DFT results

Formula & Space group & Theory & Result \\
\hline
PtRh$_2$Te$_2$ & Ibam & HSE & computed band gap 0.00 eV \\
CaCo$_3$V$_4$O$_{12}$ & P1 & r2SCAN+U & elastic constant (C24) 3.9 GPa; elastic constant (C25) -1.0 GPa; elastic constant (C26) 10.0 GPa; elastic constant (C34) -4.4 GPa; elastic constant (C35) 12.7 GPa; elastic constant (C36) -12.2 GPa \\
SrAu$_4$In$_2$Al & R$\bar{3}$m & r²SCAN & states at Fermi level with spin-orbit coupling 0.31 per eV per atom \\
LaNi$_4$Ga$_8$ & I4/mmm & r²SCAN & unscreened plasma energy of free electrons 4.28 eV; least unscreened plasma energy over polarisations 3.73 eV; lowest plasmon 14.85 eV; sunlight absorbed by an opaque piece 41 %; daylight through a 10 nm film 23 %; width of hyperbolic range 0.00 eV \\